Calculated properties

PET-OMat-S (machine-learned potential) run on Ni-Al compound Ni₃Al₂ [#123], +2.25% biaxial strain in the (001) plane, other dimensions held finished: E_strain = 11.71 meV/atom, ⟨σ∥⟩ (tension positive) = 6.754 GPa
PBE run on GeTaVS₆, sheet, +6% uniaxial strain in its plane, at right angles to a shortest lattice vector, other dimensions held finished: E_strain = 24.42 meV/atom, uniaxial stress (tension positive) = 3.524 N/m
r2SCAN run on yttrium aluminum oxide YAlO₃ [#155], +1% biaxial strain in the (0001) plane finished: E_strain = 2.397 meV/atom, ⟨σ∥⟩ (tension positive) = 3.594 GPa
SevenNet-l3i5 (machine-learned potential) run on tantalum molybdenum selenide TaMoSe₄, sheet, +1.2% biaxial strain in its plane finished: E_strain = 3.611 meV/atom, average in-plane stress (tensile positive) = 1.418 N/m